Calculated properties

Ga3CuP2Se2(100) surface (Fmm2); DFT (r2SCAN); γ_surf 0.6 J/m2